DFT results

PBEsol on HSE06 geometries predicts that a pair made of F incorporated on the O sublattice and Sc incorporated on the Hf sublattice (FO–ScHf) in baddeleyite-type HfO2 (charge +1, spin 1/2, on the O site with 3 Hf at a mean 2.08 Å, about C1 symmetry, nucleus: Hf with 7 O at 2.04 to 2.23 Å, 2.23 Å from the atom with the most spin) has a N↑ − N↓ in the atom's Voronoi cell of -0.009 electrons.